* rhombohedral LN (No. 161), Fe_Li, each chemical potential set to the energy per atom of the pure element: hybrid DFT (HSE06) (remark: a hybrid suits this metal reservoir poorly; not checked against measurements) formation energy at the VBM for charge state +1 -1.99 eV, formation energy at the VBM for charge state 0 2.67 eV, formation energy at the VBM for charge state -1 7.48 eV
* stibnite Sb2S3 (Pnma), Sr on Sb's site, on the 4c site with 6 S neighbours at a mean 2.84 Å, in the growth that favours it most, with chemical potentials relative to the elements of -5.2 eV for Sr and -0.8 eV for Sb: r²SCAN+rVV10 with HSE06 band edges (remark: not checked against measurements) formation energy at the VBM for charge state +1 0.21 eV, formation energy at the VBM for charge state -1 1.11 eV, defect formation energy at mid-gap 0.20 eV